Calculated properties

Crystal & Symmetry & Case & Method & Work function [eV] \\
\hline
Ni$_3$GeS$_4$ & #5 & (100) surface plane, top layer S, then S and 2 Ni & r²SCAN & 5.5 \\
SrPd2Ge2 & I4/mmm & (001) surface, ending in Ge over 2 Pd & r²SCAN & 4.5 \\